formula & space group & functional & remark & result \\
\hline
Sc5Au3 & P63/mcm & r2SCAN meta-GGA & - & mean Bader basin volume (Sc) 13.3 Å³; mean Bader basin volume (Au) 32.8 Å³ \\
GaAlCrF6 & C2 & r2SCAN+U & - & net moment 0.44 μB/atom \\
orthorhombic Cs2CdI4 & Pnma & r2SCAN+rVV10 & - & electrons per atom (filled shells, Cs 5p) 6.0; band centre from the valence band top (filled shells, Cs 5p) -7.43 eV; electrons per atom (filled shells, Cd 4d) 10; band centre from the valence band top (filled shells, Cd 4d) -7.69 eV; electrons per atom (filled shells, I 5p) 5.6; band centre from the valence band top (filled shells, I 5p) -1.11 eV \\
Rh6ZnGa5 & Cmmm & r2SCAN meta-GGA & - & colour CIELAB (L*) 74; colour CIELAB (a*) -2; colour CIELAB (b*) -1; colour CIELAB (C*) 2 \\
Y2NiAu & P21/m & r2SCAN meta-GGA & - & elastic constant (C46) -0.9 GPa \\
Hf2Fe2In & Cmmm & r2SCAN + spin-orbit coupling & - & magnetic anisotropy constant 1.80 MJ/m³; magnetic anisotropy energy 0.50 meV per magnetic atom; magnetic anisotropy field 10 T; magnetic hardness parameter 3.47; bound on the energy product 37 kJ/m³; spin magnetisation 0.43 T \\
MgZn2-type YbMg2 & - & r2SCAN meta-GGA & - & interband ε2 (3 eV) 5.1; interband ε2 (5 eV) 2.3 \\
LaPt2Sb & Pnma & r2SCAN meta-GGA & - & energy of formation -1.03 eV/atom \\
CsTl2CdF5 & Immm & r2SCAN meta-GGA & - & energy above hull 40 meV/atom; cohesive energy 3.46 eV/atom; density 6.73 g/cm³; formation energy with spin-orbit coupling -2.270 eV/atom \\
K2Re3Se6 & C2/c & r2SCAN meta-GGA & - & distance to the next valence band 0.00 eV \\
RbLiNpO3 & Cmcm & r2SCAN+U & - & energy of formation -2.72 eV/atom \\
LaTh3N4 & Cmmm & r2SCAN meta-GGA & - & electrons per atom (filled shells, La 5d) 1.7; band centre from the Fermi level (filled shells, La 5d) -2.43 eV; electrons per atom (filled shells, La 4f) 0.2; band centre from the Fermi level (filled shells, La 4f) -2.42 eV; electrons per atom (filled shells, Th 6d) 1.9; band centre from the Fermi level (filled shells, Th 6d) -3.03 eV \\
Rb2TlCo2F7 & Imm2 & r2SCAN+U & - & volume 15.7 Å³/atom \\
Co3CuN & Pm-3m & r2SCAN meta-GGA & - & absorption of a small sphere in water (400 to 700 nm) 16 μm²/μm³; absorption of a small sphere in water (700 to 1350 nm) 5.4 μm²/μm³ \\
ScCu9Sn2 & R-3m & r2SCAN meta-GGA & - & energy of formation -0.06 eV/atom \\
RbNaOs2O8 & C2/m & r2SCAN shifted to the HSE06 gap & - & refractive index at 589 nm (at 40° from a) 1.54; refractive index at 589 nm (along b) 1.64; refractive index at 589 nm (at 39° from c) 1.89 \\
Ca3Mg2Ag4 & C2/m & r2SCAN meta-GGA & - & unscreened plasma energy of free electrons 5.04 eV; least unscreened plasma energy over polarisations 3.93 eV; lowest plasmon 4.14 eV; width of clear window above plasmon 0.00 eV; plasmonic quality −ε1/ε2 at 633 nm 1.6; sunlight absorbed by an opaque piece 20 % \\
IrAl3 & P63/mmc & r2SCAN meta-GGA & - & volume 15.3 Å³/atom \\
CaNiP2 & I-4m2 & r2SCAN meta-GGA & - & quadrupole coupling size (Ni) 2.69 MHz; highest NQR line (Ni) 1.34 MHz; field gradient Vzz (P) 5.61 ×10²¹ V/m²; field gradient's asymmetry (P) 0.06 \\
SnAsSe4 & C2/m & r2SCAN+rVV10 & metallic, and in good metals electrons carry most of the heat & bulk over shear modulus 1.98; longitudinal sound speed 3.07 km/s; transverse sound speed 1.69 km/s; mean sound speed 1.88 km/s; Debye temperature 192 K; minimum lattice thermal conductivity 0.42 W/(m K) \\
C12H10Br2N2 & P21/c & r2SCAN+rVV10 shifted to the HSE06 gap & - & refractive index at long wavelengths 1.89; electronic permittivity 3.56; refractive index at 589 nm 1.96; birefringence at long wavelengths 0.294; birefringence at 589 nm 0.353; Abbe number 17 \\
Ba2GaNbO6 & Fm-3m & r2SCAN meta-GGA & - & bulk over shear modulus 1.84; longitudinal sound speed 6.58 km/s; transverse sound speed 3.70 km/s; mean sound speed 4.11 km/s; Debye temperature 519 K; minimum lattice thermal conductivity 1.4 W/(m K) \\
Rb2AgBrCl6 & I4/mmm & r2SCAN+rVV10 & - & electron density of states mass 1.9 m_e; effective density of conduction states at 300 K 6.8e+19 per cm³; distance to the next conduction band 0.00 eV; hole mass 0.16 m_e; hole density of states mass 0.29 m_e; effective density of valence states at 300 K 3.9e+18 per cm³ \\
Ca3Au2Ga & P4/mmm & r2SCAN meta-GGA & - & states at Fermi level with spin-orbit coupling 0.62 per eV per atom \\